First-principles data

According to optB88-vdW//rev-vdW-DF2, WO₂Cl on W(110) (remark: the same calculation in rev-vdW-DF2 missed its lab check) has an adsorption energy (negative if bound) of -5.27 eV and a formation energy (against W(s), HCl(g), H2O(g) and H2(g)) of -3.85 eV.
At the r²SCAN+rVV10//rev-vdW-DF2 level, I adatom on Al-terminated Al₃Ti(110) (remark: the same calculation in rev-vdW-DF2 missed its lab check) shows an adsorption energy (negative if bound) of -2.75 eV and a formation energy (against HI(g) and H2(g)) of -1.65 eV.
According to rev-vdW-DF2//r²SCAN+rVV10, HfCl₄ on hydroxylated α-Al₂O₃(0001) (5.1 terminal OH, 5.1 bridging OH per nm²) (molecular adsorbate, areal density 0.73 nm⁻²) (remark: not checked against measurements; a bond of the surface opens) has an adsorption energy (negative if bound) of -1.73 eV.
According to rev-vdW-DF2, SiI3N(CH3)2 adsorbed on Si-terminated ZrSi2(021) (axes c < a < b) (remark: this method missed its lab check; some starts fell apart, so it may be short-lived) has an adsorption energy (negative if bound) of -1.07 eV and a formation energy (against CH4(g), NH3(g), SiH4(g), HI(g) and H2(g)) of -1.73 eV.